hexagonal molybdenum dinitride (P-6m2) by r2SCAN meta-GGA -> hole mass (in the ab plane) 0.53 m_e, hole mass (along c) 0.32 m_e
rhombohedral BaRuB2O6 (R-3) by r2SCAN meta-GGA -> hole mass (in the ab plane) 1.9 m_e
Tl4OsO5 (I4) by r2SCAN+rVV10 -> hole mass (in the ab plane) 1.8 m_e, hole mass (along c) 4.8 m_e
triclinic C11H11CdN3O8 (P-1) by r2SCAN+rVV10 -> hole mass (at 4° from c) 12 m_e
monoclinic GdSO5H (P2_1/c) by r2SCAN meta-GGA -> hole mass (at 12° from [10−1]) 2.2 m_e, hole mass (at 15° from [101]) 4.5 m_e, hole mass (along b) 35 m_e
Pb2RhF7 (P21/c) by r2SCAN meta-GGA -> hole mass (along a) 4.5 m_e, hole mass (along b) 8.9 m_e, hole mass (along c) 13 m_e
tetragonal AgThPO (P4/nmm) by r2SCAN meta-GGA -> hole mass (in the ab plane) 0.20 m_e, hole mass (along c) 0.61 m_e
triclinic NiS6Br2 (P-1) by r2SCAN+rVV10 -> hole mass (at 4° from a) 1.4 m_e, hole mass (at 14° from [01−1]) 10 m_e, hole mass (at 10° from [011]) 11 m_e
monoclinic Nb2NiMg2O8 (C2/c) by r2SCAN+U -> hole mass (along c) 1.6 m_e, hole mass (along b) 4.1 m_e, hole mass (along a) 9.4 m_e
tetragonal SZO (P4/mbm) by r2SCAN meta-GGA -> hole mass (in the ab plane) 2.8 m_e, hole mass (along c) 0.97 m_e
BaSc2Te4 (Pnma) by r2SCAN+rVV10 -> hole mass (along a) 0.21 m_e, hole mass (along c) 0.81 m_e, hole mass (along b) 1.4 m_e
BBr3 (P63/m) by r2SCAN+rVV10 -> hole mass (in the ab plane) 1.9 m_e
monoclinic AgScSe2O8 (C2/m) by r2SCAN meta-GGA -> hole mass (at 23° from [101]) 3.7 m_e, hole mass (along b) 6.9 m_e, hole mass (at 14° from [10−1]) 8.8 m_e
monoclinic ZnAg3F8 (Cm) by r2SCAN meta-GGA -> hole mass (along b) 4.8 m_e, hole mass (at 13° from a) 8.8 m_e, hole mass (at 13° from the normal to the ab plane) 16 m_e
orthorhombic SnRb2Br4 (Cmmm) by r2SCAN+rVV10 -> hole mass (along c) 2.4 m_e, hole mass (along b) 5.1 m_e, hole mass (along a) 9.7 m_e
monoclinic C13H11N7O3 (P2/c) by r2SCAN+rVV10 -> hole mass (along b) 26 m_e
monoclinic MgHgS2O8 (C2/m) by r2SCAN meta-GGA -> hole mass (at 4° from [101]) 1.6 m_e, hole mass (along b) 2.1 m_e, hole mass (at 4° from [10−1]) 4.0 m_e
monoclinic USr2Na3Te6 (C2/m) by r2SCAN+rVV10 -> hole mass (at 4° from [101]) 1.4 m_e, hole mass (along b) 2.0 m_e, hole mass (at 5° from [10−1]) 2.5 m_e
trigonal MoWSeS3 (P3m1) by r2SCAN+rVV10 -> hole mass (in the ab plane) 0.65 m_e, hole mass (along c) 4.8 m_e
monoclinic Au2HgTe2 (C2/m) by r2SCAN+rVV10 -> hole mass (along a) 0.057 m_e, hole mass (normal to the ab plane) 1.1 m_e, hole mass (along b) 1.4 m_e
tetragonal TiZrPbRaO6 (P4mm) by r2SCAN meta-GGA -> hole mass (in the ab plane) 1.2 m_e
rhombohedral Ag3TeI (R3) by r2SCAN+rVV10 -> hole mass (in the ab plane) 1.1 m_e, hole mass (along c) 0.68 m_e
monoclinic U3Cs2Se8 (C2/m) by r2SCAN+rVV10 -> hole mass (along b) 0.44 m_e, hole mass (along c) 19 m_e
monoclinic Sn2In2Te5 (C2/m) by r2SCAN+rVV10 -> hole mass (at 2° from c) 0.22 m_e, hole mass (along b) 0.30 m_e, hole mass (at 2° from the normal to the bc plane) 0.94 m_e
tetragonal Ta2RaRb2O7 (I4/mmm) by r2SCAN meta-GGA -> hole mass (in the ab plane) 1.9 m_e
Hf2TeS6 (C2/m) by r2SCAN+rVV10 -> hole mass (at 13° from the normal to the ab plane) 0.74 m_e, hole mass (along b) 1.2 m_e, hole mass (at 13° from a) 3.7 m_e
Rb2YGaCl6 (R-3) by r2SCAN+rVV10 -> hole mass (in the ab plane) 1.1 m_e, hole mass (along c) 1.4 m_e
monoclinic UIn3Cl7 (Cm) by r2SCAN+U -> hole mass (along b) 0.72 m_e, hole mass (at 18° from the normal to the ab plane) 1.1 m_e, hole mass (at 18° from a) 1.5 m_e
monoclinic PuLaO5 (C2/c) by r2SCAN meta-GGA -> hole mass (normal to the bc plane) 1.4 m_e, hole mass (along c) 3.9 m_e, hole mass (along b) 7.0 m_e
rhombohedral bismuth indate (R3c) by r2SCAN meta-GGA -> hole mass (in the ab plane) 2.8 m_e, hole mass (along c) 3.0 m_e
monoclinic BaAlB4O8(OH)·H2O (C2/c) by r2SCAN meta-GGA -> hole mass (at 2° from a) 8.2 m_e, hole mass (along b) 18 m_e, hole mass (at 2° from the normal to the ab plane) 47 m_e
orthorhombic CuLaSrTeS2 (Cmcm) by r2SCAN+rVV10 -> hole mass (along a) 0.26 m_e, hole mass (along c) 1.9 m_e, hole mass (along b) 42 m_e